An O atom (bonded to 3 In at 2.09 to 2.21 Å) in low-density a-InGaZnO₄ model with ρ = 5.24 g·cm⁻³ (defect-free, quenched sample 3) was studied in LAK on r²SCAN geometries (remark: such values missed their lab check; a learned potential made the glass), where its quadrupole coupling C_Q of ¹⁷O equals 5.15 MHz.